Crystal & Functional & Remark & Result \\
\hline
I41/amd YSi2(103) on I41md NbP(103) & r2SCAN+rVV10 & - & work of separation 1.97 J/m²; shortest distance across 2.30 Å; contact potential -0.679 eV \\
Ag(111) on CaCO3(10−14) (calcite structure) & r2SCAN+rVV10 & this method failed a lab check: a work of adhesion's change between two substrates & work of separation 0.500 J/m²; work of adhesion (at most twice the metal's surface energy) 0.500 J/m²; contact angle 127 degrees \\